First-principles data

[r2SCAN] rhombohedral intermetallic MgCuAu4Zn2 (R-3m): colour CIELAB (L*) = 85, colour CIELAB (a*) = 11, colour CIELAB (b*) = -2, colour CIELAB (C*) = 11
[r2SCAN] orthorhombic YbRhGe (ytterbium rhodium germanide) (Pnma): colour CIELAB (L*) = 73, colour CIELAB (a*) = 4, colour CIELAB (b*) = 2, colour CIELAB (C*) = 5
[r2SCAN] LaNiCuGa2 (P4/nmm): colour CIELAB (L*) = 77, colour CIELAB (a*) = 6, colour CIELAB (b*) = 5, colour CIELAB (C*) = 8
[r2SCAN] trigonal intermetallic YMgPt2Al2 (P-3m1): colour CIELAB (L*) = 78, colour CIELAB (a*) = 3, colour CIELAB (b*) = 16, colour CIELAB (C*) = 17
[r2SCAN] monoclinic intermetallic Y2MgRh2 (C2/c): colour CIELAB (L*) = 76, colour CIELAB (a*) = 1, colour CIELAB (b*) = -2, colour CIELAB (C*) = 2
[r2SCAN] LiRuO2 (Pnnm): colour CIELAB (L*) = 73, colour CIELAB (a*) = 4, colour CIELAB (b*) = 8, colour CIELAB (C*) = 9
[r2SCAN] LaAuIn4 (Cmcm): colour CIELAB (L*) = 83, colour CIELAB (a*) = 1, colour CIELAB (b*) = 0.00, colour CIELAB (C*) = 1
[r2SCAN] tetragonal Sr2Ag4InGe3 (strontium silver indium germanide) (P-4m2): colour CIELAB (L*) = 78, colour CIELAB (a*) = 8, colour CIELAB (b*) = 21, colour CIELAB (C*) = 23